First-principles data

When the aqueous cleavage of the Si-N bond of Si(OH)3-NHSiH3 (a cluster model of silicon nitride) by water (1 further explicit water, in pure water, associative path) is calculated with r²SCAN-D4/SMD//B3LYP-D4 (remark: this method missed its lab check; the change with temperature is unreliable; ωB97M-V's Si-N barriers are far below those from measured etch rates), the log10 of the Eyring rate constant per bond (s⁻¹) in pure water at 80 °C is -0.5 and the log10 of the Eyring rate constant per bond (s⁻¹) in pure water at 160 °C is 0.4.
When a Ga atom (bonded to 4 O; 2.94 Å from the defect) at an O vacancy (charge +2; the missing O was bonded to 1 In and 2 Ga; nearest metals Ga at 1.7 Å, In at 2.4 Å, Ga at 2.9 Å, Ga at 3.0 Å and In at 3.4 Å) in amorphous In-Ga-Zn-O (In:Ga:Zn = 3:2:1) is calculated with DFT-r2SCAN (remark: such values missed their lab check; a learned potential made the glass; includes a lasting rearrangement of the glass; the sign means little, as η is near 1), the gallium-71 quadrupolar coupling C_Q is -12.8 MHz and the quadrupole asymmetry parameter η is 0.96.
When the reaction MoH2Cp2* + H* → MoH2(Cp)* + CpH* on Si-terminated tetragonal MoSi2(112) precovered with 7.3 H per nm² (1.65 nm² cell) is calculated with rev-vdW-DF2 (remark: this method missed its lab check on clean surfaces' barriers; the surface itself rearranges; the path may rise further; only an estimate, as no saddle converged), the activation barrier with respect to the separately adsorbed reactants is 1.62 eV.
When S on O's site next to Ta on Hf's site in monoclinic HfO2 (space group P21/c) (charge -1, spin 1, on the O site with 3 Hf at a mean 2.08 Å, about C1 symmetry, nucleus: Hf with 6 O at 2.03 to 2.26 Å and 1 S at 2.53 Å, 3.49 Å from the atom with the most spin) is calculated with DD-PBE0 on HSE06 geometries (remark: hardly checked against measurements for such a metal; the isotropic part lacks core polarization), the A_iso(¹⁷⁷Hf) is 16.8 MHz and the axial part (A∥ − A_iso)/2 of the ¹⁷⁷Hf hyperfine tensor is 0.45 MHz.
We ran DFT-PBEsol on the B step (close-packed, with a triangular microfacet) on the Ti-ended (111) surface of TiN (space group Fm-3m) (unreconstructed, one layer high, from the vicinal (221) surface with terraces 8.6 Å wide, second lowest-energy edge termination in PBEsol at midway chemical potentials, whose least coordinated atom is Ti with 2 neighbours, with 0.33 fewer N atoms per period than the crystal and its terraces would have) (remark: the same calculation in r2SCAN+rVV10 missed its lab check; the unreconstructed terrace may be unstable against steps) and found that its E_step per period (μ halfway between the pure-element limits) is 830 meV, its E_step per unit length (μ midway between the pure-element limits) is 278.8 meV/Å, its formation energy per step period at the chemical potential of elemental titanium is 182 meV and its formation energy per step period at the chemical potential of elemental nitrogen is 1478 meV.
When gaseous GeMe2(NH2)2 (name: diaminodimethylgermane) is calculated with binary-encounter-Bethe (BEB) theory on G0W0 levels//ωB97X-D3(BJ) (remark: not checked against measurements), the Maxwell-averaged electron ionisation rate coefficient ⟨σv⟩ at Te = 2 eV is 4.1e-16 m³/s, the Maxwell-averaged electron ionisation rate coefficient ⟨σv⟩ at Te = 3 eV is 3.3e-15 m³/s, the Maxwell-averaged electron ionisation rate coefficient ⟨σv⟩ at Te = 5 eV is 2.1e-14 m³/s and the Maxwell-averaged electron ionisation rate coefficient ⟨σv⟩ at Te = 10 eV is 1.1e-13 m³/s.
When the etch step *RuO2F + *F → RuO2F2(g) (the Ru is an adatom, and takes F from the terrace) on Ru(10-10) with 1.1 F/nm² on the terrace (simulation cell with a 0.92 nm² cross-section parallel to the surface) is calculated with r²SCAN+rVV10 (remark: r2SCAN+rVV10's magnetism here may be an artefact), the q_Bader(F, reacting atom) at the TS is -0.66 e.
When an O atom (bonded to 3 Ga; 2.86 Å from the defect) at interstitial H (charge -1; as H on metal; nearest metals Ga at 1.5 Å, Ga at 2.6 Å, Ga at 2.6 Å, Ga at 2.7 Å and Ga at 3.4 Å) in amorphous Ga2O3 is calculated with DFT-r2SCAN (remark: not checked against measurements; a learned potential made the glass; usually not the lowest form at this charge; without the cell's charged background, about 0.2 eV higher per unit of positive charge; with the core hole its sign may differ), the O 1s XPS binding energy shift (initial-state approximation) referenced to the mean of all O sites in the defect-free film is 0.18 eV and the initial-state oxygen 1s core-electron binding energy minus that of the same atom without the defect is -0.04 eV.
When a surface Si atom (bonded to 4 Ni and Si, and to Sn of the adsorbate; 0.1 Å above the adsorbate-free surface's top heavy atom) beside intact adsorbed Sn(NMe2)4 on bare, unpassivated NiSi(010) (space group No. 62, Pnma setting, b shortest) (surface coverage 0.44 nm⁻²) is calculated with PBEsol ΔSCF on r²SCAN+rVV10 geometries (remark: its lab check passed, but had no case like this; the thin slab distorts; the surface is metastable, as it has a lower form; at best metastable, as a reacted form is lower), the Si 2p3/2 core-level binding energy (CLBE, Fermi-level reference, aligned to one measured peak) is 99.28 eV and the Si 2p3/2 binding energy shift relative to the substrate peak is -0.49 eV.
When the band of the twist of CH2 bonded to C and N (3 modes per cell) at the reacting site after the step Si-H* + Hf(NEtMe)4 → Si-Hf(NEtMe)3* + HNEtMe on H-terminated Si(100)-(2×1) (one H per dimer atom) (cell covering 1.2 square nanometres) is calculated with rev-vdW-DF2 (remark: not checked against measurements; the product may have lower forms), the infrared band strength per cell for out-of-plane polarisation is 2.5 km/mol.
When an ordered monolayer of the phosphonic acid C12H27O3P (R-PO(OH)2 → RPO3H* + ½ H2, R = dodecyl) on unpassivated θ-TaN(0001), Ta-terminated (3.84 molecules/nm², 2 per cell) is calculated with r²SCAN+rVV10 on rev-vdW-DF2 geometries (remark: this kind of calculation missed its lab check; such changes were mostly too negative; a head's P has sunk onto the metal, so it's no plain phosphonate; a packing with broken molecules is lower, so the layer may not last; a proton has passed between the heads, so the equation gives their average form), the work function shift ΔΦ on coating is -2.28 eV.
We ran r²SCAN+rVV10 on the reaction Zn-O + NH3 → Zn-NH2 + H-O of one molecule with one Zn-O bond in amorphous InGaZnO4 (at one 2.01 Å bond picked as typical, with the attacked Zn bonded to 4 O, and the leaving O to 2 Zn and 2 In at angles of 107°, 118° and 127° to the bond, in the product) (remark: a learned potential made the glass; other bonds change too; the molecule falls apart with next to no barrier) and found that its Bader charge on Zn at the site of attack is 1.25 e, its net Bader charge on the departing O is -1.29 e, its Bader effective charge of the N atom originating from the molecule is -1.37 e and its Bader effective charge of the H atom that undergoes transfer is 0.61 e.
When a Zn atom (bonded to 4 O; 2.73 Å from the defect) at an O vacancy (charge +2; the missing O was bonded to 3 Zn; nearest metals Zn at 2.1 Å, Zn at 2.7 Å, Zn at 2.7 Å, Ga at 3.2 Å and Zn at 3.3 Å) in Ga-Zn-O in the amorphous phase (Ga:Zn at. ratio 1:2) is calculated with DFT-r2SCAN (remark: such values missed their lab check; a learned potential made the glass; includes a lasting rearrangement of the glass; the sign means little, as η is near 1), the ⁶⁷Zn C_Q is -30.5 MHz and the quadrupole asymmetry parameter η is 0.95.
We ran ωB97M-V/SMD//B3LYP-D4 on the aqueous cleavage of the Si-C bond of Si(OH)2F-CH2SiH3 (a cluster model of SiC or SiCO) by HF with H3O⁺ (with 3 extra water molecules treated explicitly, 1 mol L⁻¹ preassembled etchant, via an associative pathway) (remark: this method missed its lab check; the change with temperature is unreliable) and found that its Gibbs free energy of activation ΔG‡ at 80 °C for the greatest climb from the reactants or any previously reached minimum is 160.6 kJ/mol and its lg(k/s⁻¹) per bond from Eyring theory at 80 °C and c(preassociated etchant) = 1 mol/L is -10.9.
When a surface O atom (bonded to 3 Cu, and to Si of the adsorbate; level with the adsorbate-free surface's top heavy atom) beside reacted SiHCl3 (split into Cl2HSi (on Cu and O) and Cl (on Cu)) on clean Cu2O(111) (surface coverage 0.81 nm⁻²) is calculated with r²SCAN ΔSCF on r²SCAN+rVV10 geometries (remark: its lab check passed, but had no case like this; another termination may be more stable; the surface is metastable, as it has a lower form; includes a rearrangement of the slab; other products may be lower), the O 1s BE (vs. E_vac of the adsorbate-free surface, one-point calibration to experiment) is 537.36 eV, the O 1s binding energy shift relative to the substrate peak is 1.63 eV, the initial-state term of ΔEB(O 1s) relative to the substrate line is 0.78 eV and the final-state contribution to the O 1s core-level shift relative to the substrate peak is 0.85 eV.
When WCl5-adsorbed hydroxylated bixbyite Y2O3 (111) surface, 3.1 bridging OH groups/nm² (intact molecule, surface coverage 0.52 nm^-2) is calculated with ωB97M-V//r²SCAN+rVV10 (remark: not checked against measurements; at best metastable, as a reacted form is lower in r2SCAN+rVV10; a bond of the surface opens), the adsorption energy (negative if bound) is -4.29 eV.
When a wurtzite-phase Al0.86Sc0.14N (0001) layer between two grounded Nb-terminated NbN (111) contacts (t = 8 cation layers, ordered zigzag chains of minority cations, NbN (B1) strained to film, monodomain, abrupt interfaces, layers numbered along +P) is calculated with r²SCAN+rVV10 (remark: not checked against measurements), the avg. cation Bader charge, cation plane no. 1 is 2.29 e, the avg. cation Bader charge, cation plane no. 2 is 2.32 e, the avg. cation Bader charge, cation plane no. 3 is 2.32 e, the avg. cation Bader charge, cation plane no. 4 is 2.32 e, the avg. cation Bader charge, cation plane no. 5 is 2.32 e and the avg. cation Bader charge, cation plane no. 6 is 2.32 e.
When an O atom (bonded to 4 In; 3.77 Å from the defect) at an O vacancy (charge +2; the missing O was bonded to 3 In; nearest metals In at 2.1 Å, In at 2.2 Å, In at 2.4 Å, In at 2.8 Å and In at 3.3 Å) in In2O3 with an amorphous structure is calculated with DFT-r2SCAN (remark: such values missed their lab check; a learned potential made the glass), the ¹⁷O quadrupole coupling constant (C_Q) is -1.36 MHz and the quadrupole asymmetry parameter η is 0.78.
When a substitutional aluminum atom adjacent to a substitutional beryllium atom (Al_C–Be_C) in cubic C (carbon) (space group Fd-3m) (charge 0, spin 1/2, about Cs symmetry, nucleus: C with 4 C at 1.53 to 1.54 Å, 2.41 Å from the atom with the most spin, mean of 2 alike) is calculated with DFT-HSE06, the principal ¹³C hyperfine coupling constant of smallest magnitude is 13.1 MHz, the middle principal component of the carbon-13 HFC tensor (ordered by magnitude) is 13.3 MHz, the largest-magnitude principal value of the ¹³C hyperfine tensor is 28.4 MHz and the core spin-polarisation contribution to the ¹³C Fermi contact term is -5.13 MHz.
When one impact of a neutral 35 eV Ar atom on GaN(0001) carrying 3 Cl per 4 outermost Ga (incidence 0° from the normal, target 0.1 Å from the outermost atom, Cl, straight path 0.13 Å from Cl elevated 2.1 Å above the top and 0.40 Å from Ga at the top, T_slab = 0 K, depth counted down from the host's highest atom, negative above) is calculated with r²SCAN molecular dynamics (remark: one trajectory, not a mean), the kinetic energy of the projectile at t = 51.2 fs is 2.22 eV, the kinetic energy of the projectile at t = 70.5 fs is 2.30 eV, the kinetic energy of the projectile at t = 91.2 fs is 2.33 eV, the kinetic energy of the projectile at t = 110.8 fs is 2.37 eV and the kinetic energy of the projectile at t = 130.5 fs is 2.37 eV.
When an O atom (bonded to 4 In; 3.64 Å from the defect) at an O vacancy (charge 0; the missing O was bonded to 2 In, 1 Ga and 1 Zn; nearest metals Zn at 1.6 Å, Ga at 1.7 Å, In at 2.4 Å, In at 2.6 Å and In at 3.5 Å) in amorphous In-Ga-Zn oxide (In:Ga:Zn = 2:3:1) is calculated with DFT-r2SCAN (remark: not checked against measurements; a learned potential made the glass; with the core hole its sign may differ), the O 1s XPS binding energy shift (initial-state approximation) referenced to the mean of all O sites in the defect-free film is 0.13 eV and the initial-state oxygen 1s core-electron binding energy minus that of the same atom without the defect is 0.07 eV.
When Cl on P's site in zinc-blende GaP (space group F-43m) (net spin 1 μB at charge +1 and 0 μB at charge 0) is calculated with HISS (remark: one charge is never the lowest (negative U); one vibration describes it poorly; from an extrapolated curve; such barriers missed their lab check, and real ones can be far lower), the classical hole trapping barrier from configuration-coordinate potential energy curves, defect charge 0 before capture is 0.02 eV.
When Ge at the Σ5 symmetric tilt grain boundary on the (210) plane with [001] tilt axis in fcc Ir (most energetically favourable interstice, solute density of one atom per 0.83 nm²) is calculated with DFT-r2SCAN (remark: this method missed its lab check), the E_seg relative to a substitutional site in bulk Ir (negative if bound) is -0.14 eV.
When Nb on Ni's site in Ni2Al3 (space group P-3m1) is calculated with PBEsol on r²SCAN geometries (remark: not checked against measurements; may not be converged with the cell's size), the heat of solution of niobium (references: bulk Nb and bulk Ni) is 3.84 eV.
When aluminum replacing silicon adjacent to the carbon vacancy (Al_Si–V_C) in zincblende silicon carbide (3C polytype, charge 0, spin 1/2, about Cs symmetry, nucleus: C with 4 Si at 1.87 to 1.89 Å, 1.87 Å from the atom with the most spin, mean of 2 alike) is calculated with DD-PBE0 on HSE06 geometries, the isotropic ¹³C hyperfine coupling constant is 15.0 MHz, the dipolar ¹³C hyperfine coupling constant T (A∥ = a_iso + 2T) is 4.20 MHz and the Voronoi atomic spin population ρ is 0.042 electrons.
We ran ωB97M-V//ωB97X-D3(BJ) on the gas-phase dissociation SbCl2(NHtBu)⁺ → SbCl(NHtBu) + Cl⁺ (remark: not checked against measurements; the ion is at best metastable) and found that its energy of dissociation at 0 K is 8.10 eV.
When La on Al's site next to Y on Al's site in α-Al2O3 (space group R-3c) (charge -1, spin 1/2, about C1 symmetry, nucleus: O with 3 Al at 1.78 to 1.97 Å and 1 La at 2.18 Å, 3.19 Å from the atom with the most spin) is calculated with DD-PBE0 on HSE06 geometries, the isotropic part of the ¹⁷O hyperfine tensor is -61.5 MHz, the axial component of the ¹⁷O hyperfine tensor, (A∥ − A_iso)/2 is -7.44 MHz, the ¹⁷O NQCC is 3.62 MHz and the Voronoi atomic spin population ρ is 0.112 electrons.
We ran r²SCAN+rVV10 on tantalum substituting for Si at the coincidence-matched interface of Si-terminated CoSi2(111) and two sheets of graphene (solute on the Si site of highest compression, interfacial coverage 1 atom / 1.10 nm², surface cells matched 3:7, rotation 10.9°, graphene strained 0.1% and 0.1%) (remark: not checked against measurements; an idealized interface, with no sites tried inside the graphene) and found that its E_seg relative to a substitutional site in bulk CoSi2 (negative if bound) is -0.29 eV.
When an O atom (bonded to 4 In at 2.15 to 2.28 Å) in amorphous In-Ga-Zn-O (In:Ga:Zn = 2:1:3) (defect-free, melt-quenched sample 3) is calculated with HSE06 on r²SCAN geometries (remark: such values missed their lab check; a learned potential made the glass), the ¹⁷O quadrupole coupling constant (C_Q) is 1.00 MHz.
When an O atom (bonded to 2 Si at 1.70 to 1.71 Å and 1 Hf at 2.43 Å; 1.6 Å from the defect's centre; 0.5 Å into the amorphous SiO2 from the interface) at an O vacancy (charge +2; 0.6 Å into the amorphous SiO2 from the interface) in a stack of (001)-oriented monoclinic HfO2 on amorphous SiO2 is calculated with DFT-HSE06 (remark: one small model of the interface; atoms move off their sites), the ground-state intrinsic atomic orbital (IAO) charge on the oxygen atom is -0.88 e.
We ran DFT-r2SCAN on a Zn atom (bonded to 5 O; 3.99 Å from the defect) at an O vacancy with one H 4.0 Å away (charge -1; as H on metal; the missing O was bonded to 2 Ga and 2 Zn; the metals nearest to the vacant site are Ga at 1.3 Å, Zn at 1.8 Å, Zn at 2.1 Å, Zn at 3.2 Å and Zn at 3.4 Å) in amorphous Ga-Zn oxide (Ga:Zn = 1:1) (remark: not checked against measurements; a learned potential made the glass; metals trap two of the electrons; without the cell's charged background, about 0.2 eV higher per unit of positive charge; with the core hole its sign may differ) and found that its Zn 1s XPS binding energy shift (initial-state approximation) referenced to the mean of all Zn sites in the defect-free film is 0.20 eV and its initial-state zinc 1s core-electron binding energy minus that of the same atom without the defect is 0.06 eV.
We ran DFT-HSE06 on C on Si's site next to Ge on Si's site in alpha-quartz SiO2 (space group P3221) (net spin 1 μB at charge +1 and 0 μB at charge 0) (remark: one vibration describes it poorly; from an extrapolated curve; such barriers missed their lab check, and real ones can be far lower) and found that its classical hole trapping barrier from configuration-coordinate potential energy curves, defect charge 0 before capture is 0.51 eV and its ΔEb for h⁺ capture (Marcus), initial charge state 0 is 0.30 eV.